Computed values

Compound & Symmetry & Theory & Longitudinal speed of sound in a polycrystal [km/s] & Transverse speed of sound in a polycrystal [km/s] & Elastic Debye temperature [K] \\
\hline
NiAl & C2/m & PBEsol & 6.707 & 3.613 & 525.4 \\
CsKPb2O3 & C2 & HSE06 & 2.298 & 1.322 & 148.9 \\
HfTaB4 & Pmmm & PBEsol & 7.131 & 4.466 & 695.3 \\
In3BN4 & P-43m & SevenNet-0 (machine-learned potential) & 5.924 & 3.036 & 429.9 \\